First-principles data

Crystal  System  Functional  Remark  Core-level Mg 2p3/2 binding-energy shift (relative to the substrate's own line) [eV]  Initial-state part of the Mg 2p3/2 shift (relative to the substrate's own line) [eV]  Final-state (screening) part of the Mg 2p3/2 shift (relative to the substrate's own line) [eV]
clean (100) surface of MgO  surface Mg atom (bonded to 5 O, and to O of the adsorbate; 0.1 Å above the adsorbate-free surface's top heavy atom; one of 2 alike) beside intact adsorbed MoO2Cl2, coverage 0.71 per nm²  r2SCAN ΔSCF on r2SCAN+rVV10 geometries  its lab check passed, but had no case like this; a bond of the surface opens  0.70  0.57  0.13